First-principles data

Compound; Symmetry; Theory; Result
Nd2SbTe3; P4mm; r²SCAN+rVV10; "density 7.28 g/cc; formation energy with respect to competing phases -4 meV per atom; N(EF) 0.14 per eV per atom"
SrLi5Si2; R-3m; DFT-r2SCAN; "density 2.04 g/cc; crystal binding energy relative to isolated atoms 2.63 eV per atom; N(EF) 0.338 per eV per atom"
Sn4Se3I2; P-3m1; DFT-HSE06; computed bandgap 0.39 eV
AgNbMoO6; P1; PBE0; volume per atom 13.5 Å3/atom
ZnGeSiO5; C2/c; DFT-HSE06; computed bandgap 5.00 eV
SnAlLi; P63mc; DFT-r2SCAN; volume per atom 21.4 Å3/atom
MnS2 (manganese disulfide); Pnnm; DFT-r2SCAN; magnetization M 0.00 Bohr magnetons per atom
BaYO4B; P-6; DFT-r2SCAN; B0 93 GPa
OsMg3H8; P-3m1; DFT-r2SCAN; magnetization M 0.00 Bohr magnetons per atom
Rb5TaCu2P4; P-1; DFT-r2SCAN; "density 4.04 g/cc; formation energy with respect to competing phases 22 meV per atom; crystal binding energy relative to isolated atoms 3.25 eV per atom"
Hg2TaOF5; P1; the Bethe-Salpeter equation (on r²SCAN's bands); "Eb^BSE (lowest singlet exciton) 0.939 eV; first bright exciton energy above S1 0.000 meV; splitting between the lowest singlet and the first non-dark singlet 0.000 meV; total oscillator strength per unit volume of the lowest-energy bright exciton 4.75 per nm³; oscillator strength f of the lowest-energy bright exciton, maximized over light polarization 14.2 per nm³; exciton singlet–triplet splitting 846.4 meV"
MgPtSn; F-43m; r²SCAN+rVV10; magnetization M 0.00 Bohr magnetons per atom
Zr3CCl4; P3m1; r²SCAN, from the Fermi surface; direction-averaged plasma frequency 2.23 eV
CaCs2GeBr6; R-3; DFT-HSE06; computed Eg^dir 4.06 eV
SrRa2Cl6; Immm; r²SCAN+rVV10; "density 4.27 g/cc; formation energy with respect to competing phases 28 meV per atom; crystal binding energy relative to isolated atoms 4.39 eV per atom"
TlLi4; I4/m; DFT-r2SCAN; heat of formation -0.22 eV per atom
TiTa4C3; R-3m; DFT-r2SCAN; volume per atom 12.9 Å3/atom
KBiI4O12; P21212; DFT-r2SCAN; clamped-ion dielectric permittivity ε(∞) 4.42
ZnTcMo; I4mm; DFT-r2SCAN; volume per atom 14.6 Å3/atom
ZrGe (zirconium monogermanide); Fm-3m; DFT-r2SCAN; heat of formation -0.86 eV per atom
Ga5Sc3O12; P21; an optimally tuned hybrid with spin-orbit coupling; computed bandgap 6.10 eV
CsNaPbF6; F-43m; DFT-r2SCAN; εs 5.1
NbCu2AgSe4; P-42m; DFT-HSE06; computed bandgap 2.06 eV
Pb2Hg2Ba; I4/mmm; DFT-r2SCAN; heat of formation -0.44 eV per atom